Calculated properties

LDA gives a sheet of 2H-TaS2 (1 layer) (remark: doubtful: it includes the strain energy of another functional's geometry) an energy of formation of -1.2 eV/atom.
LDA gives Na6ZnSe4 (P63mc) (remark: doubtful: it includes the strain energy of another functional's geometry) an energy of formation of -1.0 eV/atom.
PBE gives Ti3AlN4 (P3m1) (remark: doubtful: it includes the strain energy of another functional's geometry) an energy of formation of -1.3 eV/atom.
PET-MAD-S 1.6 (machine-learned potential) gives a sheet of CdGeI4 (Pm) (1 layer) (remark: doubtful: it includes the strain energy of another functional's geometry) an energy of formation of -0.7 eV/atom.
LDA predicts that In4SbAsP2 (P-42m) (remark: doubtful: it includes the strain energy of another functional's geometry) has an energy of formation of -0.1 eV/atom.
PBE gives SnGe2S5O (P1) an energy of formation of -0.4 eV/atom.
revTPSS gives Hf4CN3 (I4/mmm) (remark: doubtful: it includes the strain energy of another functional's geometry) an energy of formation of -1.7 eV/atom.
Measurements on YAlO3 (perovskite, Pnma) find a formation enthalpy of -3.7589 eV/atom (298 K). PBEsol predicts that YAlO3 (R32) has an energy of formation of -3.2 eV/atom.
PBE predicts that In2Ga3AlP6 (Pm) has an energy of formation of -0.4 eV/atom.
optB88-vdW predicts that Nb6C2N (P312) has an energy of formation of -0.8 eV/atom.
LDA predicts that WMoN2 (P3m1) has an energy of formation of -0.7 eV/atom.
PBE predicts that Li2TaSbO6 (R-3) has an energy of formation of -2.2 eV/atom.
vdW-DF-cx predicts that MgCdZn4O6 (Cm) (remark: doubtful: it includes the strain energy of another functional's geometry) has an energy of formation of -1.7 eV/atom.
PBEsol predicts that In2AlSb3 (P3m1) has an energy of formation of -0.1 eV/atom.
PBEsol predicts that In2GeSiO7 (Cm) has an energy of formation of -2.0 eV/atom.
r²SCAN predicts that CuOsO3 (R-3c) (remark: doubtful: it includes the strain energy of another functional's geometry) has an energy of formation of -0.8 eV/atom.
MACE-MPA-0+D3(BJ) (machine-learned potential) predicts that NaCl-type SrTe has an energy of formation of -1.8 eV/atom.
PET-OMat-S (machine-learned potential) gives MoSeTe (P63mc) (remark: doubtful: it includes the strain energy of another functional's geometry) an energy of formation of -0.4 eV/atom.
r²SCAN gives Ta2WPtSi4 (Pm) (remark: doubtful: it includes the strain energy of another functional's geometry) an energy of formation of -0.2 eV/atom.
PBEsol+D3 gives MgZn2CdO4 (Pm) (remark: doubtful: it includes the strain energy of another functional's geometry) an energy of formation of -1.7 eV/atom.
rSCAN predicts that InAlGa2As3Sb (Cm) (remark: doubtful: it includes the strain energy of another functional's geometry) has an energy of formation of -0.4 eV/atom.
r2SCAN+D3(BJ) predicts that MgCdSi2As4 (I-4) (remark: doubtful: it includes the strain energy of another functional's geometry) has an energy of formation of -0.3 eV/atom.
r²SCAN gives HfNbCN (P3m1) an energy of formation of -1.3 eV/atom.
LDA gives ScGaAlInO6 (R3) an energy of formation of -2.8 eV/atom.
MACE-MPA-0 (machine-learned potential) gives BaSr2O3 (P-3m1) an energy of formation of -2.8 eV/atom.
PBE predicts that a sheet of Zr3Se2S4 (remark: doubtful: it includes the strain energy of another functional's geometry) has an energy of formation of -1.5 eV/atom.
PBE gives CoPdGeSi (P4mm) an energy of formation of -0.3 eV/atom.
r2SCAN+D3(BJ) predicts that Sb4SeS2Te3 (P1) (remark: doubtful: it includes the strain energy of another functional's geometry) has an energy of formation of -0.2 eV/atom.
MACE-MPA-0 (machine-learned potential) gives W3Mo (Cmmm) an energy of formation of 0.0 eV/atom.
In the lab, MgWO4 (P2/c) shows a formation enthalpy of -345.2 kcal/mol (298 K). PBEsol predicts that MgWO4 (I41/amd) has an energy of formation of -2.4 eV/atom.
PBEsol gives CoSn2 (I4/mcm) an energy of formation of -0.1 eV/atom.
TPSS predicts that NbP (I41md) (remark: doubtful: it includes the strain energy of another functional's geometry) has an energy of formation of -1.0 eV/atom.